Simulation summary

hexagonal GaN, complex formed by a manganese-on-gallium substitution and a gallium-site vacancy (MnGa–VGa), charge +2, spin 5/2, about Cs symmetry, nucleus: Ga with 4 N at 1.93 to 1.94 Å, 5.57 Å from the atom with the most spin, mean of 2 alike | r2SCAN on HSE06 geometries (remark: a state with opposed spins is lower; the ground state is unsure) | ⁶⁹Ga nuclear quadrupole coupling eQV_zz/h 11.2 MHz | integrated spin magnetization in the atom's Voronoi volume -0.006 electrons
beta-Ga₂O₃, vanadium-on-gallium substitution, charge 0, spin 1, on the Ga site with 6 O at a mean 2.00 Å, about Cs symmetry, nucleus: Ga with 4 O at 1.83 to 1.86 Å, 3.43 Å from the atom with the most spin, mean of 2 alike | r2SCAN on HSE06 geometries | ⁶⁹Ga nuclear quadrupole coupling eQV_zz/h 14.7 MHz | integrated spin magnetization in the atom's Voronoi volume 0.001 electrons